DFT results

With r2SCAN meta-GGA, we obtain for a (010)-oriented post-perovskite NaIrO3 surface a surface energy γ of 0.74 J m⁻².